Within r2SCAN+D3(BJ), an In-on-Sn substitution (InSn) in tetragonal SnF₄ (#139) (1 in 5) is found to have an a of 4.073 angstrom, an average distance from the dopant site to its 6 nearest neighbors of 2.077 angstrom and a relative change in volume per atom of 2.112 %.

A (110) slab of full-Heusler LiIrGa₂ (8.5 Å film) was studied in DFT (PBEsol), where its density of electronic states g(E) within roughly 0.2 eV on either side of the Fermi level equals 0.399 states/eV per atom.